First-principles data

bare Cu(111) slab, Br atom (bonded to 3 Cu of the surface) of reacted SiH2Br2 (split into BrH2Si (on Cu) and Br (on Cu)), coverage 1.14 per nm² by PBEsol ΔSCF on r2SCAN+rVV10 geometries (remark: not checked against measurements; other products may be lower) → ΔBE(Br 3d5/2) vs. Br bonded to Si in SiH$_{2}$Br$_{2}$(g) (adsorbate-free surface work function Φ added) -2.75 eV
bare Ir(111) slab, Br atom (bonded to Ti) of intact adsorbed TiBr4, coverage 0.98 per nm² by RPBE ΔSCF on r2SCAN+rVV10 geometries (remark: not checked against measurements) → ΔBE(Br 3d5/2) vs. Br bonded to Ti in TiBr$_{4}$(g) (adsorbate-free surface work function Φ added) -2.40 eV